With HSE06 on r2SCAN+rVV10 geometries, we obtain for polar orthorhombic (Pca21) HfO2 with Y on 12.5% of the cation sites and compensating vacancies on 3.12% of the O sites ((001) film at +2% biaxial strain, one quasi-random Hf28Y4O62 cell, uniform polarization reversal with oxygen crossing the cation planes, through Pbcm) (remark: not checked against measurements) a switching barrier of 212.4 meV per formula unit. With r²SCAN, we obtain for the polar Pca2₁ phase of HfO$_{2}$ with 6.25 cat.% Sc and compensating vacancies on 1.56% of O sites ((111) film at -1% biaxial strain, one quasi-random Hf30Sc2O63 cell, uniform polarization reversal with the polar and spacer layers swapping roles) (remark: not checked against measurements) a switching barrier of 70.7 meV per formula unit, an energy of the reversed state relative to the start, with the dopants left in place of 14.0 meV per formula unit and a spontaneous polarization (half the charge switched along c) of 51.4 μC/cm².